Simulation summary

We ran r2SCAN+rVV10 on the reaction Ti-O + CH3OH → Ti-OCH3 + H-O of one molecule with one Ti-O bond in TiO₂ with an amorphous structure (before the molecule arrives at one representative 1.95 Å Ti–O bond, attacked Ti coordinated by 6 O, leaving O by 3 Ti at 107° and 135° to that bond) (remark: a learned potential made the glass) and found that its Bader charge of the attacked Ti is 2.33 e and its Bader charge of the leaving O is -1.19 e.